First-principles data

Formula, Symmetry, Functional, Result
"Si: the Si(001) surface with 1 B, 1 Cl and 2 H added, structure e7a2f8", -, r²SCAN, energy from the start -0.37 eV
Sr2Mg(BO3)2, #12, r²SCAN, density 4.23 g/cm³; cohesive energy 6.21 eV/atom